Computed values

When a neutral Pd monovacancy (v_Pd) in V3PdCu [I4mm] (supercell of 25 atoms) is calculated with HSE06, the electronic density of states near the Fermi level (within about 0.4 eV) is 0.604 states/eV per atom.